Simulation summary

Crystal; Case; Theory; d_min(C_ads-Zr_surf) [Å]; d_min(F_ads-Zr_surf) [Å]; d_min(C_ads-O_surf) [Å]; Length of the shortest O-H···F H-bond, measured from the surface H atom to the acceptor [Å]; Largest change in C–C bond distance upon adsorption [Å]; Largest change in C–F bond distance upon adsorption [Å]
hexafluorobutadiene adsorbed on hydroxylated monoclinic ZrO2(-111), with 4.5 bridging OH per nm²; associative (non-dissociative) adsorption at 0.75 nm⁻²; r2SCAN+rVV10; 2.42; 2.39; 1.34; 1.86; 0.179; 0.151